Simulation summary

formula	case	method	remark	E_f per adsorbate at 10.9 nm⁻² (average, referenced to CH4(g) and H2(g)) [eV]
an adlayer of CH3C on Ir(100)	1.19 nm² cell	r2SCAN+rVV10//rev-vdW-DF2	a forced packing, past saturation	1.66